At the HSE06 level, Fe substituting for Pd in PdIn [Pm-3m] (12.5% Fe) (remark: doubtful) shows a total magnetic moment per cell of 2.394 μ_B. According to r2SCAN, Cd substituting for Tl in CsHgTlCl6 [P312] (1 in 6) has a total magnetic moment per cell of 1 μ_B and a maximum local spin moment of 0.081 μ_B. According to HISS, a S substitutional on Se (S_Se) in Ag2 Ba2 Ni1 O2 Se2 [No. 139] (1 out of 8) (remark: doubtful: the cells may be in different spin or electronic states, so their differences needn't come from the stated change) has a total magnetic moment per cell of 6 μ_B. According to PBEsol, a P substitutional on S (P_S) (site 2 of 3) in Be1 Cr1 S7 Y3 [No. 173] (1 out of 14) (remark: not the ground state; doubtful: the moment doesn't fit the electron count, so bands are partly filled on this k-mesh) has a total magnetic moment per cell of 4.506 μ_B and a maximum local spin moment of 2.126 μ_B. At the GAM level, a Ta substitutional on Se (Ta_Se) (site 2 of 2) in epsilon-indium monoselenide (1 out of 16) (remark: doubtful: the moment doesn't fit the electron count, so bands are partly filled on this k-mesh) shows a total magnetic moment per cell of 0.761 μ_B and a maximum local spin moment of 0.326 μ_B. According to r2SCAN+D3(BJ), a F substitutional on O (F_O) (site 4 of 4) in Ca1 Cu1 O8 W2 [No. 2] (1 out of 32) has a total magnetic moment per cell of 3 μ_B and a maximum local spin moment of 0.558 μ_B. At the TASK level, a Rh substitutional on Be (Rh_Be) in BeTe (beryllium telluride) [No. 216] (1 out of 27) shows a total magnetic moment per cell of 2.992 μ_B and a maximum local spin moment of 1.539 μ_B. According to HLE16, a Mn substitutional on Sc (Mn_Sc) (site 2 of 2) in Ba3 O9 Sc4 [No. 166] (1 out of 12) has a total magnetic moment per cell of 4 μ_B and a maximum local spin moment of 4.045 μ_B. According to MS-B86bl, a Si substitutional on Al (Si_Al) (site 2 of 5) in Al5 As3 Ga3 P5 [No. 8] (10% Si substitution) (remark: doubtful) has a total magnetic moment per cell of 0.318 μ_B and a maximum local spin moment of 0.025 μ_B. At the rev-vdW-DF2+SOC level, a neutral Pb-on-Se antisite (site 3 of 3) in Pb5SSe3Te [Cm] (30-atom cell) (remark: doubtful) shows a total magnetic moment per cell of 0.107 μ_B and a maximum local spin moment of 0.009 μ_B. According to vdW-DF-cx+U, Cu substituting for Ge in Y2GeO5 [C2/c] (1 in 4) has a total magnetic moment per cell of 2.999 μ_B and a maximum local spin moment of 0.937 μ_B. At the BEEF-vdW level, an Al substitutional on Mn (Al_Mn) in MnF2 (manganese(II) fluoride) [No. 60] (1 out of 8) (remark: doubtful: the moment doesn't fit the electron count, so bands are partly filled on this k-mesh) shows a total magnetic moment per cell of 4.689 μ_B and a maximum local spin moment of 4.546 μ_B.